{"formula": "C12H26Cl4N2O2Pt", "sg": "P-1", "xc": "r²SCAN+rVV10", "band-gap shift per unit pressure [meV/GPa]": -115, "computed bandgap volume deformation potential αV [eV]": 1.16, "computed change in the smallest direct energy gap per unit volumetric strain [eV]": 1.08, "B [GPa]": 10.1}